Computed values

a CuInP2S6-type monolayer of CuInP2Se6 (relaxed from a polar start, dipole pointing up) was studied in r2SCAN+rVV10 (remark: not checked against measurements; another form is lower than the polar one), where its shortest In-Se distance (In with 6 neighbors) equals 2.71 Å, its longest In-Se distance (In with 6 neighbors) equals 2.86 Å and its Cu-Se distance (Cu with 3 neighbors) equals 2.34 Å.